Calculated properties

TiV2Se6 (C2/m), sheet, 1 layer | rVV10 | density of states within about 0.2 eV of the Fermi energy: 0.379 states/eV per atom | spin polarization ratio near the Fermi energy: 28.98 % | max. atomic spin moment m_s: 1.074 Bohr magnetons
YSc4 (I4/mmm) | r²SCAN+SOC | density of states within about 0.2 eV of the Fermi energy: 1.918 states/eV per atom
cubic IrNiSi (F-43m), (110) surface, slab thickness = 15.4 Å | r2SCAN meta-GGA | density of states within about 0.2 eV of the Fermi energy: 0.506 states/eV per atom
orthorhombic TaMoB (Cmcm), (001) surface, slab thickness = 6.3 Å | HSE06 hybrid DFT | density of states within about 0.2 eV of the Fermi energy: 0.369 states/eV per atom
orthorhombic Ni₅In (Cmmm), (100) surface, slab thickness = 5.5 Å | DFT (PBEsol) | density of states within about 0.2 eV of the Fermi energy: 1.541 states/eV per atom | spin polarization ratio near the Fermi energy: -68.32 % | max. atomic spin moment m_s: 0.605 Bohr magnetons
Ca₂Ag, (10-10) surface slab, ~7 Å thick, outermost Ca replaced by La | SCAN+rVV10 | density of states within about 0.2 eV of the Fermi energy: 1.225 states/eV per atom
HfCoAl2, (001) film, about 13 Å thick (on the ordered crystal's own axes) | mBEEF | density of states within about 0.2 eV of the Fermi energy: 0.412 states/eV per atom
orthorhombic CuPtSb (Cmce), (001) surface, slab thickness = 9.7 Å | r2SCAN meta-GGA | density of states within about 0.2 eV of the Fermi energy: 0.468 states/eV per atom
monoclinic Rh₃Cu₇ (C2/m), (110) surface, slab thickness = 14.1 Å | WC | density of states within about 0.2 eV of the Fermi energy: 1.015 states/eV per atom
ZrVSe4 (P2/m), sheet, 1 layer | DFT-LDA | density of states within about 0.2 eV of the Fermi energy: 0.620 states/eV per atom | spin polarization ratio near the Fermi energy: 75.80 % | max. atomic spin moment m_s: 1.085 Bohr magnetons
orthorhombic MgGa (Cmcm), (100) surface, slab thickness = 9.8 Å | TM (remark: doubtful) | density of states within about 0.2 eV of the Fermi energy: 0.332 states/eV per atom
rhombohedral BaIrGa₂ (R-3m) | HISS | density of states within about 0.2 eV of the Fermi energy: 0.497 states/eV per atom | average Fermi velocity: 6.112 10⁵ m/s
orthorhombic InSn₅ (Cmmm), (010) surface, slab thickness = 21.6 Å | DFT-LDA (remark: doubtful) | density of states within about 0.2 eV of the Fermi energy: 0.601 states/eV per atom
tetragonal MgZrZn₂ (P4/mmm), (110) surface, slab thickness = 4.4 Å | DFT (PBEsol) | density of states within about 0.2 eV of the Fermi energy: 0.986 states/eV per atom
tetragonal YSc₂Ni₃ (P4/mmm), (110) surface, slab thickness = 4.5 Å | HSE12s | density of states within about 0.2 eV of the Fermi energy: 0.649 states/eV per atom
tetragonal Ru₄CuAl₅ (P4/m) | DFT (PBEsol) | density of states within about 0.2 eV of the Fermi energy: 0.351 states/eV per atom | isotropic shear modulus μ (Hill approximation): 114.5 GPa | Young's modulus (Voigt–Reuss–Hill average): 288.0 GPa | c11: 335.8 GPa | c12: 124.0 GPa | c13: 130.8 GPa
RuCoNiAl, (100) surface slab, ~7 Å thick, outermost Al replaced by Ti | r2SCAN meta-GGA | density of states within about 0.2 eV of the Fermi energy: 0.847 states/eV per atom | spin polarization ratio near the Fermi energy: -42.78 % | max. atomic spin moment m_s: 1.935 Bohr magnetons
monoclinic Ta₅Ru (C2/m), (100) surface, slab thickness = 19.4 Å | DFT (PBEsol) | density of states within about 0.2 eV of the Fermi energy: 0.851 states/eV per atom
hexagonal HfTaB₄ (P6/mmm), (11-20) surface, slab thickness = 9.3 Å | DFT-LDA | density of states within about 0.2 eV of the Fermi energy: 0.172 states/eV per atom
monoclinic Mg₃Hf₂TaN₆ (C2/m), (100) surface, slab thickness = 13.3 Å | r2SCAN meta-GGA | density of states within about 0.2 eV of the Fermi energy: 0.137 states/eV per atom
cubic Sc₃Ga (Pm-3m), (111) surface, slab thickness = 10.0 Å | WC | density of states within about 0.2 eV of the Fermi energy: 1.578 states/eV per atom
TiNiGeSi (Pmn21), (100) surface, 7.7 Å film | DFT (PBEsol) | density of states within about 0.2 eV of the Fermi energy: 0.532 states/eV per atom
cubic MgZrPtAg (F-43m) | HSE12s | density of states within about 0.2 eV of the Fermi energy: 0.579 states/eV per atom | average Fermi velocity: 5.045 10⁵ m/s
Ti₂Ni, (101) surface slab, around 14 Å thick, {310} surface in the parent cubic setting, substitutional Zr on the outermost Ti sites | DFT-LDA | density of states within about 0.2 eV of the Fermi energy: 0.915 states/eV per atom